Calculated properties

| Formula | Space group | Case | Method | Remark | Result |
|---|---|---|---|---|---|
| amorphous SiO2 with 4.1 OH per nm² | - | reaction O-H* + Ru(dmbd)(CO)3 → O-Ru(CO)3(dmbd·H)* (Ru(dmbd)(CO)3 = tricarbonyl(2,3-dimethylbutadiene)ruthenium) at a full inhibitor layer of bis(dimethylamino)dimethylsilane (bound by SiMe2(NMe2)2 + H* → SiC4H12N* + C2H7N; 2.1 per nm²), less one molecule per cell,, 1.45 nm² cell | optB88-vdW//r²SCAN+rVV10 | not checked against measurements; one patch of a glass that a learned potential made; the reference layer relaxed to a lower form; the slab has a lower form | transition-state energy referenced to the reactants at infinite separation 1.21 eV; activation barrier relative to the adsorbed state 2.12 eV; ΔE_rxn (separated reactants → adsorbed products) -0.56 eV |
| 4H-silicon carbide | No. 186 | complex formed by interstitial hydrogen and antisite carbon on the silicon sublattice (H_i–C_Si), 4H polytype, charge +1, Cs symmetry, local vibrational mode: the highest of 6, mainly a stretch of C-H | r2SCAN | - | ν_harm 3008 1/cm; harmonic wavenumber for a supercell of 96 lattice sites with single-k-point sampling 2964 1/cm; ω_harm (defect H → D) 2201 1/cm; harmonic LVM frequency ω with ¹³C instead of ¹²C at one C neighbor 1.09 Å from the defect H atom 3000 1/cm |
| reaction SiBr* + H* → HBr* + Si* on Si-terminated TiSi(210) (axes b < c < a) | - | - | optB88-vdW//rev-vdW-DF2 | the same calculation in rev-vdW-DF2 missed its lab check; only an estimate, as no saddle converged | reaction barrier referenced to the separately adsorbed reactants 1.24 eV |
| AlN | P63mc | ordered alloy with Sb on 1 of 8 N sites, wurtzite structure, neutral Al8N7Sb cell of symmetry P3m1, in tension along [0001], other stresses relaxed | r2SCAN | - | bond distance r_Al–N (bond with the largest elongation, ε_tensile = 0%) 1.990 Å; bond distance r_Al–N (bond with the largest elongation, ε_tensile = 1%) 2.007 Å; bond distance r_Al–N (bond with the largest elongation, ε_tensile = 2.5%) 2.034 Å; bond distance r_Al–N (bond with the largest elongation, ε_tensile = 5%) 2.097 Å; bond distance r_Al–N (bond with the largest elongation, ε_tensile = 7.5%) 2.191 Å; bond distance r_Al–N (bond with the largest elongation, ε_tensile = 8.8%) 2.278 Å |
| heavily doped InAs (F-43m) with 3.7% substitution of In by Zn ([Zn] = 6.6×10²⁰ cm⁻³) | - | non-SOC calculation, ordered array of charge-neutral dopants, undoped r2SCAN+rVV10 cell parameters | HSE06 on r²SCAN geometries | not checked against measurements | free-hole count per dopant 1; theoretical band gap Eg of the undoped host 0.399 eV |
| wurtzite gallium nitride | No. 186 | nitrogen-site silicon (Si_N), μ_tot(q = +2) = 1 μB, μ_tot(q = +1) = 2 μB, q = +1 in a metastable atomic configuration | DD-r²SCAN + one-dimensional multiphonon theory with HSE06 coupling | it has rearranged away from the named sites; one charge is never the lowest (negative U); the same atoms are lower as another defect; from an extrapolated curve; such values missed their lab check badly, and real capture can be far faster | electron capture cross section by direct multiphonon emission at 300 K for the defect in charge state +2 4.3e-14 cm² |
| the reaction Ir(C2H4)2Cp(g) + 25/2 O3(g) → Ir(s) + 2 C2H4(g) + 5 CO2(g) + 25/2 O2(g) + 5/2 H2O(g) | - | - | optB88-vdW//rev-vdW-DF2 | this method missed its lab check, putting depositions too far uphill | reaction energy (electronic) -43.62 eV; Gibbs reaction energy at 200 °C, all gases at 1 bar each -49.42 eV; Gibbs reaction energy at 300 °C, all gases at 1 bar each -50.66 eV; Gibbs reaction energy at 400 °C, all gases at 1 bar each -51.87 eV |
| the gas-phase abstraction MoO2Br2 + SiCl3 → MoO2Br + SiBrCl3 | - | - | transition-state theory with Eckart tunneling on PBE0-D3(BJ)//ωB97X-D3(BJ) | not checked against measurements; overstated, as the saddle lies below the reactants | log10 of the high-pressure-limit rate constant (cm³ molecule⁻¹ s⁻¹) at 100 °C -13.6; log10 of the high-pressure-limit rate constant (cm³ molecule⁻¹ s⁻¹) at 200 °C -14.0; log10 of the high-pressure-limit rate constant (cm³ molecule⁻¹ s⁻¹) at 300 °C -14.2; log10 of the high-pressure-limit rate constant (cm³ molecule⁻¹ s⁻¹) at 400 °C -14.3 |
| rhodium silicide (201) | No. 62 | outer planes as cut: Si/Rh/RhSi/RhSi at depths of 0.0/0.3/0.6/1.6 Å, axes: 5.6 × 3.1 × 6.4 Å | optB88-vdW//rev-vdW-DF2 | not checked against measurements | vacuum work function 4.90 eV |
| gaseous SiH2(iBu) | - | name: dihydrido(isobutyl)silicon | CCSD(T)//ωB97X-D3(BJ) | - | adiabatic electron affinity (EA_a) 1.27 eV |
| Pt-substitutional Ag in freestanding ML 1T-PtS2 | - | - | HSE06 | such values missed their lab check | charge-state transition level (1+/0) referenced to the VBM 0.34 eV; charge-state transition level (1+/0) under the CBM 2.35 eV; vacuum-referenced (+1/0) charge transition level -6.68 eV; charge-state transition level (0/1-) referenced to the VBM 1.58 eV; charge-state transition level (0/1-) under the CBM 1.11 eV; vacuum-referenced (0/-1) charge transition level -5.44 eV |
| clean W(110) | - | tetrakis(ethylmethylamido)hafnium adsorbed on a full inhibitor layer of trimethoxy(propyl)silane (bound by Si(nPr)(OMe)3 → SiC5H13O2* + CH2O* + ½ H2; 2.0 per nm²), less one molecule per cell,, surface cell area 1.48 nm² | optB88-vdW//r²SCAN+rVV10 | not checked against measurements; the reference layer relaxed to a lower form | adsorption energy for molecular (undissociated) adsorption, negative if favourable -1.59 eV |
| wurtzite ZnO with Be on 8.33% of the cation sites | - | (0001) film at -1% biaxial strain, one quasi-random Zn44Be4O48 cell | LDA | not checked against measurements | ε11^S (static, ⊥ c) 8.89; static dielectric constant along c at fixed strain 9.61 |
| gas-phase reaction Bi(OEt)3 → BiH(OEt)2 + MeCHO | - | - | ωB97M(2)//PBE0-D3(BJ) | not checked against measurements | enthalpy of activation, ΔH‡, at T = 298 K for one step 160.4 kJ mol⁻¹ |
| wurtzite GaN with 45.8% Sc on the cation sublattice | - | cell and ions relaxed to zero stress, single Ga26Sc22N48 SQS cell | r²SCAN+rVV10 | not checked against measurements | c-axis longitudinal acoustic velocity with piezoelectric stiffening 6.78 km/s |
| amorphous In-Ga-Zn-O (In:Ga:Zn = 5:1:3) | - | O atom (bonded to 2 In, 1 Ga and 1 Zn; 3.31 Å from the defect) at an O vacancy holding two H (charge 0; as two H on metals; the missing O was bonded to 3 In and 1 Ga; nearest metals Ga at 1.9 Å, In at 2.3 Å, In at 2.3 Å, In at 2.4 Å and In at 3.5 Å) | r2SCAN | such values missed their lab check; a learned potential made the glass | ¹⁷O NMR quadrupolar coupling parameter C_Q 2.63 MHz; EFG asymmetry parameter η 0.39 |
| gas-phase reaction ZnEtCl → ZnHCl + C2H4 | - | - | PBE0-D3(BJ) | not checked against measurements | enthalpy of activation, ΔH‡, at T = 298 K for one step 214.8 kJ mol⁻¹; one-step entropy change on activation at 298 K and 1 bar -10 J/(mol K) |
| a 6-atom Al cluster on hydroxylated α-Al2O3(0001), with 15.3 bridging OH per nm² | - | lowest form found, unreacted with the surface | PBEsol | the same calculation in r2SCAN+rVV10 missed its lab check; rests on an intact structure that is metastable against reacting with the surface | energy gain per atom on clustering of isolated adatoms (positive if clustering is favorable) 1.35 eV; excess energy per atom relative to the bulk metal 1.14 eV; cohesive energy per atom of the adsorbed cluster, including its bonding to the surface, vs. free atoms (positive = bound) 2.67 eV; dissociation energy into adsorbed 4-atom and 2-atom clusters 3.38 eV; dissociation energy into adsorbed 3-atom and 3-atom clusters 2.61 eV |
| amorphous InGaZnO4 (cooled at 270 K/ps) | - | O atom (bonded to 1 In and 3 Ga; 2.96 Å from the defect) at interstitial H (charge -1; as H on metal; nearest metals Ga at 1.5 Å, Zn at 2.5 Å, In at 2.6 Å, Zn at 2.9 Å and In at 3.3 Å) | r2SCAN | such values missed their lab check; a learned potential made the glass; usually not the lowest form at this charge | ¹⁷O NMR quadrupolar coupling parameter C_Q 3.22 MHz; EFG asymmetry parameter η 0.81 |
| Ge(111) terminated with one Cl per outermost Ge atom | - | etch step (*Ge)3GeCl + Cl2(g) → (*Ge)2GeCl2 + *GeCl (Cl2 breaking the Ge-Ge back bond), 1.25 nm² supercell | rev-vdW-DF2//r²SCAN+rVV10 | not checked against measurements; an adsorbed atom ends beneath the surface | reaction energy from the separated reactants to the product, at the best site found 0.16 eV |
| gas-phase reaction Ga(NMe2)2(OiPr) → Ga(NMe2)(OiPr) + NMe2 | - | - | a collision-limit estimate on PBE0-D3(BJ) | not checked against measurements | log10 of the upper-bound first-order rate constant (s⁻¹) in the high-pressure limit at 200 °C -11.7; log10 of the upper-bound first-order rate constant (s⁻¹) in the high-pressure limit at 300 °C -6.2; log10 of the upper-bound first-order rate constant (s⁻¹) in the high-pressure limit at 400 °C -2.4 |
| a free-standing (11-20) film of 10 cation layers cut from wurtzite (P63mc) ZnO | - | with 4 H2O taken up on each face per 29 Å² cell | r²SCAN+rVV10 | not checked against measurements | average Bader charge per surface H2O with 1 cation neighbor -0.01 e |
| one W atom on free-standing pristine monolayer 1H-WSe2, at 6% biaxial tension | - | - | HSE06+rVV10 on r²SCAN+rVV10 geometries | not checked against measurements | penetration barrier through the sheet from the most stable site 3.76 eV |
| [Co(C3H4N2)(H2O)5]³⁺ complex in water | - | octahedral, quintet, ligand bound by 1 ring N, protonated at ring N; ligand, in any protonation state: imidazole | ωB97M-V/SMD//B3LYP-D4 with 12 explicit outer waters | a ligand is largely a radical, so the oxidation state is only formal; a species may have a lower form | total intrinsic atomic orbital (IAO) charge on the outer waters 0.70 e |
| gaseous SbH2Et | - | name: ethyldihydridoantimony | ωB97M-V//ωB97X-D3(BJ) | not checked against measurements | first vertical ionization energy 8.97 eV; IP_ad 8.50 eV |
| elementary step MoHF5* + * → MoF5* + H* on Mo(110) | - | - | rev-vdW-DF2 | the barrier may be too low, as DFT didn't follow the whole path | transition-state Mo–H bond length for the bond being broken 3.07 Å; ν‡ (magnitude of the imaginary frequency, fixed slab) 493 1/cm; transition-state net Bader charge of the adsorbate -1.94 e; E_ZPE(TS) − E_ZPE(IS) -0.06 eV |
| wurtzite-structure AlN with 12.5% cation-site occupancy by zirconium and 4.17% charge-compensating metal-site vacancies | - | cell and ions relaxed to zero stress, single Al40Zr6N48 SQS cell | LDA | the same calculation in r2SCAN+rVV10 missed its lab check | εxx^∞ (x ⊥ c) 5.04; electronic dielectric constant along [0001] 5.27 |
| aqueous-phase scission of the silicon–oxygen bond in SiF3-OSi(OH)F2 (a molecular model for SiO2) by the F⁻ ion | - | with 3 extra explicit water molecules and 1 M etchant, via an associative route | PBE0-D3(BJ)/SMD//B3LYP-D4 | this method missed its lab check; in ωB97M-V/SMD it lies below a neighboring minimum, so is no barrier from that side | ΔG‡ for H transfer via TS3 measured from the separated reactants at 25 °C -13.7 kJ mol⁻¹ |
| tetragonal P42/nmc Hf0.5Zr0.5O2 with Ta substituting 3.12% of the cation sites and N substituting 1.56% of the anion sites | - | cell and ions relaxed to zero stress, single Zr16Hf15TaO63N SQS cell | HSE06 | not checked against measurements | pseudocubic short-axis length 5.066 Å; median of the three pseudocubic lattice parameters 5.067 Å; longest cell edge in the pseudocubic setting 5.202 Å |
| B2 ScAl | Pm-3m | averaged over orientations, single crystal with fully diffuse surfaces | r²SCAN + a Boltzmann size-effect model | not checked against measurements; its bulk resistivity comes from a calculation that missed its lab check | ρ_film (5 nm, 295 K) 32.3 μΩ cm; ρ_film (10 nm, 295 K) 23.7 μΩ cm; ρ_film (20 nm, 295 K) 19.0 μΩ cm; ρ_film (50 nm, 295 K) 16.1 μΩ cm |
| polar orthorhombic (Pca21) ZrO2 with Lu on 6.25% of the cation sites and Ta on 6.25% of the cation sites | - | zero stress, single Zr28Lu2Ta2O64 SQS, homogeneous polarization switching via Pbcm, O ions crossing the cation planes | HSE06 on r²SCAN+rVV10 geometries | - | theoretical bandgap (at the transition state) 5.23 eV |
| gaseous SnCl4(NMe3)⁻ | - | doublet, anion of: tetrachloro(trimethylamine)tin | ωB97X-D3(BJ) | - | Sn partial atomic charge (Hirshfeld) 0.37 e; least positive Hirshfeld partial charge among the chlorine atoms -0.36 e; highest Hirshfeld charge on any Cl atom -0.29 e; Hirshfeld charge on the trimethylamine ligand -0.02 e; Hirshfeld atomic spin population of tin 0.38; lowest Hirshfeld atomic spin density among the Cl atoms 0.06 |